Simulation summary

Compound; Space group; Functional; Mean atomic volume [Å³/atom]
TiNiZn2; F-43m; r2SCAN; 13
La2ZnP4; P2_1; HSE06; 22
HgZrO3; Pnma; r2SCAN; 13
Na2Ta5N8; P2/c; r2SCAN; 12
ThCoC2; Amm2; r2SCAN; 13
Mg3W4Se4S4Cl6; P-3; r2SCAN+rVV10; 21
RbMgAs; P4/nmm; r2SCAN; 29
CsLi3Ba3Pt3; P4/nmm; r2SCAN+rVV10; 30
chalcopyrite-type CuPN2; -; r2SCAN+rVV10; 10
Li2MgBr4; Cmmm; r2SCAN+rVV10; 23
NbZn2Al; P3m1; r2SCAN; 15
Rb4SrCl6; R-3c; r2SCAN+rVV10; 33
MnNi3Al4; P4/mmm; r2SCAN; 12
KNaTeOF6; P21/c; r2SCAN; 15
Cu16Se3S5; P2; r2SCAN; 15
LiNbO3-type MgSnO3; -; r2SCAN; 11